First-principles data

* Bi2ScS4Br [C2/m, monoclinic]: r²SCAN+rVV10 hole density of states mass 1.1 m_e, effective density of valence states at 300 K 2.9e+19 per cm³, distance to the next valence band 0.04 eV
* LiNbOsGe [F-43m, cubic]: r²SCAN mean Bader basin volume (Li) 3.0 Å³, mean Bader basin volume (Nb) 14.6 Å³, mean Bader basin volume (Os) 22.4 Å³, mean Bader basin volume (Ge) 17.2 Å³
* Ti2Pd5Pt5 [C2/m, monoclinic]: r²SCAN resistivity times mean free path along worst axis 17.8 ×10⁻¹⁶ Ω m²
* Bi2Cu3O8 [P21/c]: r²SCAN shear modulus 38.3 GPa, Young's modulus 99.7 GPa, Poisson ratio 0.30, density 7.45 g/cm³, hydrostatic bulk modulus 70.3 GPa, universal anisotropy index 1.6
* BaPdZn [P63/mmc]: r²SCAN absorption of a small sphere in water (400 to 700 nm) 26 μm²/μm³, absorption of a small sphere in water (700 to 1350 nm) 7.6 μm²/μm³
* Ta3Nb2W [Imma]: r²SCAN bulk modulus 208 GPa
* CsSb2F7 [C2/c, monoclinic]: r²SCAN nearest neighbours (Sb–F) 1.94 Å, nearest neighbours (Cs–F) 3.02 Å
* Sc4TiCu5 [P4/mmm]: r²SCAN plasma frequency 4.35 eV, rms Fermi velocity 4.34 ×10⁵ m/s, resistivity times mean free path 12.0 ×10⁻¹⁶ Ω m², lowest plasma frequency 3.03 eV, highest plasma frequency 4.88 eV, resistivity times mean free path along best axis 9.88 ×10⁻¹⁶ Ω m²